compound; space group; functional; net magnetic moment [μB/atom]
hexagonal Hf5Ge3 (hafnium germanide); P63/mcm; DFT-PBEsol; 0.0